Calculated properties

nickel manganese oxide Ni₃₇MnO₃₈ [R3̄], neutral nickel vacancy, Ni-rich limit by r²SCAN+U → defect formation energy 2.18 eV
NiAs-type MoN [P63/mmc], (10-12) surface by r²SCAN → E_vac − EF 3.76 eV [experimental value: MoN (phase not stated): work function = 5.33 eV (capacitor top electrode material)]